| Formula | Space group | Method | Modulus of rigidity [GPa] | Young's modulus [GPa] | Poisson's ratio (μ) | D_calc [g/cm³] | Modulus of hydrostatic compression [GPa] | Universal elastic anisotropy (AU) |
|---|---|---|---|---|---|---|---|---|
| orthorhombic Sc6Ag5Sn | Immm, orthorhombic | r2SCAN | 31.9 | 85.3 | 0.34 | 6.30 | 86.3 | 1.9 |
| monoclinic Cu2HfTe2Se | C2/m, monoclinic | r2SCAN | 23.9 | 60.7 | 0.27 | 7.31 | 41.7 | 0.50 |
| rhombohedral La6CoRu | R-3, rhombohedral | r2SCAN | 12.3 | 32.9 | 0.33 | 6.12 | 33.0 | 0.67 |
| CuCoTiS4 | Imma | r2SCAN | 44.7 | 118 | 0.32 | 4.29 | 108 | 0.11 |